Compound, Symmetry, System, Method, Remark, Result
"anion-site As-doped (8.33%) layered hexagonal Al₀.₇₅Sc₀.₂₅N, constrained flat", -, "fully relaxed, single Al₃₆Sc₁₂N₄₄As₄ SQS", r²SCAN+rVV10, not checked against measurements, energy relative to the wurtzite phase 234.3 meV per formula unit
O interstitial near the Si(111) interface with SiO₂, -, "2.9 Å into amorphous SiO₂ from interface 1, bonded to 1 O + 1 Si at charge 0 and to 2 Si at charge -2", hybrid DFT (HSE06), one site in one model, "net spin moment (charge state -2) 0.00 μB; length of the O atom's shortest bond, to Si (charge state -2) 1.585 Å; intrinsic atomic orbital (IAO) charge of the O atom (charge state -2) -0.95 e"
TaN, P6̄2m, "beryllium-for-tantalum substitution (Be_Ta), lowest-energy inequivalent site", DFT (r2SCAN), -, magnetic moment of Be 0 μB; relaxation volume -3.5 Å³; shortest Be-N distance 1.76 Å
the gas-phase oxidative addition RhCl(CO)2 + HF → RhHClF(CO)2, -, -, transition-state theory with Eckart tunneling on ωB97M-V//ωB97X-D3(BJ), this method missed its lab check on rates; may be far slower at low pressure, "log10 of the reaction probability per collision (100 °C, high-pressure limit) -12.3; log10 of the reaction probability per collision (200 °C, high-pressure limit) -10.5; log10 of the reaction probability per collision (300 °C, high-pressure limit) -9.4; log10 of the reaction probability per collision (400 °C, high-pressure limit) -8.5"
bare Co(0001), -, "surface Co atom (bonded to 9 Co, and to Cl and Mo of the adsorbate; 0.1 Å above the adsorbate-free surface's top heavy atom; one of 2 alike) beside intact adsorbed MoOCl4, coverage 1.19 per nm²", r²SCAN ΔSCF on r²SCAN+rVV10 geometries, "its lab check passed, but had no case like this; at best metastable, as a reacted form is lower; about the mean of a spin-split line", core-level Co 2p3/2 binding-energy shift (relative to the substrate's own line) -0.22 eV; initial-state part of the Co 2p3/2 shift (relative to the substrate's own line) -0.15 eV; final-state (screening) part of the Co 2p3/2 shift (relative to the substrate's own line) -0.07 eV
Ta2AlC, P63/mmc, interstitial Sn, DFT (r2SCAN), not checked against measurements; it pushes an atom of Al off its site, solution energy (against bulk Sn) 2.86 eV
"near-interface Si dangling bond backed by three Si, HfSiO₄ on Si(001)", -, "0.6 Å into the Si from interface 1, the upper (001) face of Si against HfSiO4, total charge 0, reaction: Si-H + HCl → Si-Cl + H2", r²SCAN+rVV10, one path at one site in one model; not checked against measurements, forward barrier 0.41 eV; reverse barrier 1.18 eV; reaction energy (final less initial state) -0.77 eV
"La-V co-doped Pbcn HfO₂ (6.25 cat.% La, 6.25 cat.% V)", -, "fully relaxed, single Hf₂₈La₂V₂O₆₄ SQS", DFT (PBEsol), not checked against measurements, calculated band gap (counting any defect levels) 2.24 eV
amorphous SiO₂ surface with 1.4 free OH/nm², -, "etch step (*O)2Si(OH)2 + H2O(g) + H2O(g) → (*O)Si(OH)3 + *OH + H2O(g) (H2O breaking the Si-O back bond, with a second H2O as the proton's relay; once the site has reacted with 1 H2O), reacting Si initially has O nearest neighbors at 1.61, 1.62, 1.63 and 1.63 Å and loses its bond to the one at 1.63 Å, 1.45 nm² cell", rev-vdW-DF2//r²SCAN+rVV10, "r2SCAN+rVV10 missed its lab check on barriers; a better way to the gas may need less; one patch of a glass that a learned potential made; one site of one small amorphous model; the barrier may be largely the molecule's release from another site; the surface is metastable, as it has a lower form", "overall barrier (largest rise from any state to a later one, desorption included) 1.02 eV"
amorphous gallium-zinc oxide (5:1 Ga:Zn), -, "Ga atom (bonded to 4 O; 3.96 Å from the defect) at interstitial H (charge -1; as a hydroxyl; nearest metals Ga at 2.4 Å, Ga at 2.6 Å, Zn at 2.6 Å, Ga at 2.7 Å and Zn at 2.9 Å)", DFT (r2SCAN), "not checked against measurements; a learned potential made the glass; metals trap two of the electrons; includes a lasting rearrangement of the glass; without the cell's charged background, about 0.2 eV higher per unit of positive charge; with the core hole its sign may differ", initial-state Ga 1s binding-energy shift (relative to its element's mean in the defect-free film) 0.16 eV; initial-state Ga 1s binding-energy shift (relative to the same atom without the defect) 0.17 eV
"Zn/Hf co-doped zinc-blende Al₀.₇₅Sc₀.₂₅N (2.08% Zn and 2.08% Hf, as fractions of cation sites)", -, "fully relaxed, single Al₃₄Sc₁₂HfZnN₄₈ SQS", DFT (PBEsol), the same calculation in HSE06 missed its lab check, calculated band gap (counting any defect levels) 2.36 eV
amorphous gallium-zinc oxide (1:1 Ga:Zn), -, "Ga atom (bonded to 4 O; 3.98 Å from the defect) at an O vacancy holding two H (charge +2; as one H on metal and a hydroxyl; the missing O was bonded to 2 Ga and 1 Zn; nearest metals Ga at 1.7 Å, Ga at 1.9 Å, Zn at 2.3 Å, Zn at 2.7 Å and Ga at 3.4 Å)", LAK on r²SCAN geometries, such values missed their lab check; a learned potential made the glass, quadrupole coupling C_Q of ⁷¹Ga -9.6 MHz
initially adsorbate-free Cu(111) slab with H added at an areal density of 27.3 nm⁻², -, "recoil ejection of H from the surface, PKA: outermost H with 3 H–Cu bonds to the surface, direction: outward normal, cell: 0.66 nm², temperature: 0 K", r²SCAN molecular dynamics, "not checked against measurements; may be off, as the trajectory didn't conserve energy well", outward kinetic energy left to the H once it has escaped (estimated after a recoil of 2.684 eV) 0.03 eV
Al(CH₃)Cl adsorbed on Al/Cu-terminated η2-CuAl(001) (axes b < c < a), -, -, rev-vdW-DF2, this method missed its lab check, "formation energy (against Al(s), CH4(g), HCl(g) and H2(g)) -1.59 eV"
splitting of chemisorbed AlH₃Cl into adsorbed AlH₃ and a chlorine adatom on Al-terminated NiAl(100), -, -, rev-vdW-DF2, this method puts whole depositions too far uphill, reaction energy (each species adsorbed separately) -0.17 eV
clean (100) surface of germanium with p(2×2) ordering of buckled dimers, -, "C atom (in C5H5; bonded to H and 2 C; C-C 1.36 to 1.45 Å; one of 2 alike) of the adsorbed product of the step MgCp2 → Mg(C5H5)* + C5H5*, adsorbed at an areal density of 0.78/nm²", r²SCAN ΔSCF on r²SCAN+rVV10 geometries, not checked against measurements; the product may have lower forms, "core-level C 1s binding-energy shift (relative to C bonded to H, 2 C and Mg in gaseous MgCp2) -1.09 eV; initial-state part of the C 1s shift (relative to C bonded to H, 2 C and Mg in gaseous MgCp2) 0.98 eV; final-state (screening) part of the C 1s shift (relative to C bonded to H, 2 C and Mg in gaseous MgCp2) -2.07 eV"
Ni2Al3, P-3m1, off-center O on Ni's site, RPBE, not checked against measurements; a lower pair with a displaced host atom isn't counted, "formation energy relative to that of O's most stable site (extreme Ni-rich limit, where a native defect costs no energy) 0.22 eV"
hydroxylated wurtzite ZnO(0001) with 5.6×10¹⁴ cm⁻² bridging OH groups, -, "reaction O-H* + In(acac)3 → O-In(acac)2* + Hacac (first ligand exchange), surface supercell of 1.08 nm²", RPBE//r²SCAN+rVV10, not checked against measurements; the polar slab has an unscreened field, "reaction energy (from the separated reactants to the separated products) 0.95 eV; reaction energy (from the separated reactants to the separated products, at the best site found) 0.47 eV; reaction energy (from the separated reactants to the adsorbed products, before desorption) 1.50 eV; desorption energy of the gaseous product -0.54 eV"
"SiH₂Cl₂* → SiHCl₂* + H* on I-precovered, Si-terminated TaSi₂(101̄2) (6.5 I/nm²)", -, A = 1.53 nm², r²SCAN+rVV10//rev-vdW-DF2, "the same calculation in rev-vdW-DF2 missed its lab check on clean surfaces' barriers; the surface itself rearranges; an adsorbed state may be short-lived; it may split as it lands; the barrier may be too high, as the path starts above the reactants' lowest state; the layer rearranges into a higher form than its reference, and a lower one may exist; the search may have missed a lower arrangement of the layer", activation barrier from the adsorbed reactant 2.98 eV
θ-Al2O3, C2/m, "F on O's site next to Mg on Al's site, charge -1, spin 1/2, on the O site with 3 Al at a mean 1.83 Å and the Al site with 6 O at a mean 1.93 Å, about C1 symmetry, nucleus: O with 4 Al at 1.80 to 1.98 Å, 1.8 Å from the atom with the most spin", PBEsol on HSE06 geometries, this charge is never the stable one, isotropic ¹⁷O hyperfine coupling a -77.6 MHz; axial ¹⁷O hyperfine coupling b (A∥ = a + 2b) -4.25 MHz; quadrupole coupling eQVzz/h of ¹⁷O -0.60 MHz; net spin on the atom (in its Voronoi cell) 0.041 electrons
oxygen vacancy with incorporated hydrogen near the interface between amorphous HfO₂ and the amorphous SiO₂ beneath it, -, "2.7 Å deep in a-HfO₂, measured from interface 1", DFT (r2SCAN), one site in one model; includes a wider rearrangement of the stack; a lower structure may be missing; the passivant doesn't stay bonded at the defect; a nearby site is lower; a lower state of another sort isn't counted; not checked against measurements, binding energy (positive if bound) relative to a free H atom (Fermi level at the VBM of amorphous HfO2) 4.19 eV
product complex of the gas-phase abstraction Ru(cod)(CO)3 + NH2 → Ru(cyclo[CH2CH2CHCHCH2CHCHCH])(CO)3 + NH3, -, "doublet; cod: 1,5-cyclooctadiene", PW6B95-D3(BJ)//ωB97X-D3(BJ), not checked against measurements, enthalpy at 298 K relative to the separated reactants -115.9 kJ/mol
an extra Cl atom in amorphous Ti35Al15N50, -, mean over cells, DFT (r2SCAN), "not checked against measurements; the glass itself settled at a site, which makes this unsure; the glass itself settled at a saddle, which makes this unsure; a cell of the glass isn't fully settled; the settled glass's own saddles weren't calculated, which makes the barrier unsure; a most stable site has a host atom moved to another place, and a lower one may have been missed; one hop may have a higher saddle; an unconverged hop may be higher; leaves out a cell with no converged saddle; a learned potential made the glass", zero-point correction to the activation energy of diffusion 0.00 eV
InP, F4̄3m, "Ga_In at the In core of the 90° Shockley partial dislocation, Burgers vector 1/6⟨112⟩, line along ⟨110⟩, glide plane (111), core structure: glide set, with the double-period reconstruction, one defect per 16.7 Å of line", HSE06 on r²SCAN geometries, not checked against measurements, "most stable charge state (at the core, Fermi level 64% of the way up the gap) 0.00 e; most stable charge state (in the bulk, Fermi level 64% of the way up the gap) 0.00 e"